compound  symmetry  system  method  remark  result
Ru$_{5}$PdSi$_{4}$  P4/mmm  lattice fixed to that of Ru$_{5}$GeSi$_{4}$  HISS  -  calculated band gap 0.00 eV
AlHfBi  P4/nmm  -  PBEsol  -  heat of formation -0.18 eV per atom
Ag3AuC4N4S4  Pm  -  r2SCAN  doubtful: the cell and its end members may not have kept one structure  AgCNS–AuCNS mixing energy (Pnnm endmembers as reference) 8.927 meV per atom
Rb$_{2}$NaP  P6$_{3}$/mmc  (0001)-plane biaxial strain: -0.75%  DD-RSH-CAM  -  calculated band gap 1.17 eV